DFT results

When As2 Mn1 V1 [Pnnm] is calculated with r2SCAN, the minimum manganese–arsenic bond distance d_min is 2.54 Å and the minimum vanadium–arsenic bond distance d_min is 2.57 Å.

We ran r2SCAN on Ga2 P1 Pd6 [P-62m] and found that its minimum palladium–phosphorus bond distance d_min is 2.39 Å and its minimum palladium–gallium bond distance d_min is 2.55 Å.